Calculated properties

HSE06 predicts that Fe₂(C₂O₄)(HPO₄)₂·2H₂O in #2 has a calculated direct gap Eg^dir of 4.18 eV.
r2SCAN+U gives CuZn₇Ni₈O₁₆ in #12 a shear modulus G of 83 GPa and an elastic modulus of 219 GPa.